Calculated properties

The etch step (*O)2SiF2 + HF(g) + HF(g) → (*O)SiF3 + *OH + HF(g) (HF breaking the Si-O back bond, with a second HF as the proton's relay; once the site has reacted with 1 HF) on α-SiO₂ (quartz) (101̄0) with 7.6 vicinal Si–OH per nm² (1.31 nm² cell) was studied in HSE06-D3(BJ)//r²SCAN+rVV10 with a CCSD(T) cluster correction (remark: not checked against measurements), where its ΔE_ads of the co-adsorbed reactant pair (negative if favorable) equals -1.18 eV, its overall reaction energy (isolated reactants to isolated products) equals 0.11 eV and its final-state energy relative to the separated reactants (products still adsorbed) equals -0.12 eV.
Within rev-vdW-DF2//r²SCAN+rVV10, the etch step (*Ge)(*Si)(*SiH)Ge(OH) + H2O(g) + H2O(g) → (*Ge)(*Si)Ge(OH)2 + *SiH2 + H2O(g) (H2O breaking the Ge-Si dimer bond, with a second H2O as the proton's relay) on hydrogen-passivated Si₀.₅Ge₀.₅(100)-2×1 surface with a single H bonded to every dimer atom (at the Ge that starts bonded to O at 1.81, Si at 2.40, Si at 2.48 and Ge at 2.45 Å, whose 2.48 Å bond breaks, 1.22 nm² cell) (remark: not checked against measurements; one random arrangement of the alloy) is found to have a ΔE_ads of the co-adsorbed reactant pair (negative if favorable) of -0.91 eV, an overall reaction energy (isolated reactants to isolated products) of -0.31 eV, a final-state energy relative to the separated reactants (products still adsorbed) of -0.68 eV and a desorption energy of the gas-phase product of 0.36 eV.
Within HSE06-D3(BJ)//r²SCAN+rVV10 with a ωB97M-V cluster correction, the etch step (*Si)2(*SiH)Si(NH2) + HF(g) + H2O(g) → (*Si)2SiF(NH2) + *SiH2 + H2O(g) (HF breaking the Si-Si dimer bond, with H2O as the proton's relay) on (2×1)-reconstructed Si(100) surface with one NH₂/H pair on every dimer and all NH₂ on the same side of the row (1.18 nm² cell) (remark: not checked against measurements) is found to have a ΔE_ads of the co-adsorbed reactant pair (negative if favorable) of -1.28 eV.
The etch step (*NH)2(*O)Si(OH) + HF(g) + H2O(g) → (*NH)2SiF(OH) + *OH + H2O(g) (HF breaking the Si-O back bond, with H2O as the proton's relay) on amorphous Si₂N₂O with surface concentrations [NH₂] = 1.7 nm⁻², [OH] = 3.4 nm⁻² and [NH] = 3.4 nm⁻² (at the Si that starts bonded to O at 1.62, O at 1.66, N at 1.70 and N at 1.73 Å, whose 1.66 Å bond breaks, 1.18 nm² cell) was studied in r²SCAN+rVV10 (remark: not checked against measurements; one patch of a glass that a learned potential made; one site of one small amorphous model; the surface is metastable, as it has a lower form), where its ΔE_ads of the co-adsorbed reactant pair (negative if favorable) equals -1.64 eV.
The etch step (*N)3Si(NH2) + HF(g) + HF(g) → (*N)3SiF + HF(g) + NH3(g) (HF replacing NH2, with a second HF as the proton's relay) on amorphous Si3N4 with 4.3 NH2 and 4.3 NH per nm² (at a site where one Si atom starts bonded to N at 1.73, N at 1.73, N at 1.79, N at 1.79 Å, 1.16 nm² cell) was studied in RPBE//r²SCAN+rVV10 (remark: not checked against measurements; a proton is already shared or passed in the adsorbed state; one patch of a glass that a learned potential made; one site of one small amorphous model; the surface is metastable, as it has a lower form), where its pre-reaction coadsorption energy of both molecules, negative when bound equals -1.14 eV.
The etch step (*Ge)2(*GeBr)GeBr + H2O(g) + H2O(g) → (*Ge)2(*GeBr)Ge(OH) + HBr(g) + H2O(g) (H2O replacing Br, with a second H2O as the proton's relay) on Ge(100)-(2×1), with one Br on each dimer atom (1.28 nm² cell) was studied in HSE06-D3(BJ)//r²SCAN+rVV10 (remark: not checked against measurements), where its ΔE_ads of the co-adsorbed reactant pair (negative if favorable) equals -0.85 eV, its overall reaction energy (isolated reactants to isolated products) equals 0.88 eV, its final-state energy relative to the separated reactants (products still adsorbed) equals 0.13 eV and its energy change on desorption of both gaseous product molecules equals 0.76 eV.